Computed values

We ran PBEsol+U on the (001) facet of karrooite (magnesium dititanate) [Cmcm] (10.0 Å film) and found that its calculated band gap is 2.7 eV. Measurements on bulk MgTi2O5 (Cmcm) find a band gap of 3.6 eV (298 K). We ran HSE06@PBE on the (11-20) InAlPAs surface [R3m] (16.3 Å film) and found that its calculated band gap is 1.5 eV.